Calculated properties

Calculations on the Sr-Ge pair (Sr_Zr–Ge_Zr) in monoclinic zirconium dioxide [P21/c] (defect charge of -2) with r²SCAN (remark: such values missed their lab check) yield an initial-state O 1s core-level binding-energy shift relative to the perfect crystal (single atom 3.3 Å from the defect center, lower value of the 2 inequivalent sites at that distance) of -0.90 eV, an O 1s BE(defective) − BE(pristine), initial state only, single atom, higher-valued of 2 kinds of site at 3.3 Å from the defect centre of -0.81 eV, an initial-state O 1s core-level binding-energy shift relative to the perfect crystal (single atom 3.4 Å from the defect center, lower value of the 2 inequivalent sites at that distance) of -1.12 eV, an O 1s BE(defective) − BE(pristine), initial state only, single atom, higher-valued of 2 kinds of site at 3.4 Å from the defect centre of -0.11 eV, an initial-state O 1s BE shift vs. pristine bulk (one atom, 3.8 Å from defect center) of 0.01 eV and an initial-state O 1s BE shift vs. pristine bulk (one atom, 4.0 Å from defect center) of -0.70 eV.
With ωB97X-D3(BJ), we obtain for the transition state of the gas-phase reaction MoH2Cp2 + Si(OCH3)(OSiH3)3 → MoH(OSi(OSiH3)3)Cp2 + CH4 (singlet path, step 1 of 2; second reactant: a molecular model of a methoxy group; surface modeled: silica) a r_C–H (bond formed during the reaction) of 1.52 Å and a C-H Mayer bond order (bond formed by the reaction) of 0.42.
With r²SCAN, we obtain for a Si dangling bond (backed by three Si) with added CH3 near the interface of SiO2 on Si0.75Ge0.25(001) strained to Si (within Si0.75Ge0.25, 0.8 Å from interface no. 2) (remark: one site in one model; the site was built around H, so may be tight; a lower structure may be missing; its depth differs with its charge; not checked against measurements) a passivation reaction energy (negative if exothermic) exchanging atoms with graphite and H2 molecules (Fermi level at mid-gap of Si0.75Ge0.25) of -1.24 eV and an energy of passivation by CH4 with release of 1/2 H2 (exothermic if negative), Fermi level at mid-gap of Si0.75Ge0.25 of 0.00 eV.
Calculations on the vacancy-Nb pair (V_O–Nb_Hf) in monoclinic hafnia [P21/c] (charge 0, spin 1/2, on the O site with 4 Hf at a mean 2.20 Å, about C1 symmetry, nucleus: Hf with 7 O at 2.04 to 2.26 Å, 3.32 Å from the atom with the most spin) with DD-PBE0 on HSE06 geometries yield a Voronoi spin population of the atom of 0.002 electrons.